DFT results

formula, space group, case, theory, softest optical mode frequency at q = 0 (negative if unstable) [cm⁻¹]
Mg₃ZnSe₄, "P3m1, no. 156", -, PET-OMAD-S (machine-learned potential), 34.00
HgZnSeTe, "Pmm2, no. 25", -, PBE, 31.50
LaIr3Ge2, P6/mmm, -, PBEsol, 47.87
CaMgAsI, "Pmm2, no. 25", -, LDA, 22.25
BiSbSe3, -, sheet, PET-MAD-S 1.6+D3(BJ) (machine-learned potential), 42.65
YAlN₂, "P4/mmm, no. 123", -, PBE, -312.0
Ta₄OsFe₂Ir, "R3̄m, no. 166", -, PET-OMat-S (machine-learned potential), 61.37
SbAsP2, P1, +6.75% shear strain between [010] and [100], PBE+D3(BJ), 87.15